Simulation summary

CaNi2O5 (Pmmn), Pt atom occupying a Ni lattice site (Pt_Ni), sublattice concentration 1/8
functional: r2SCAN+rVV10
density of states within about 0.4 eV of the Fermi level: 0.253 states/eV per atom
spin polarisation near the Fermi level: 25.37 %
net spin moment of the cell: 6.25 μB
largest spin moment on one atom: 0.931 μB

NaAg4Cl5 (I4/mmm), (100) surface, 5.8 Å film
functional: DFT-HSE06
remark: doubtful: the cells may differ in a second way, such as a distortion that only some of them made, so their differences needn't come from the stated change
electron affinity: 3.6 eV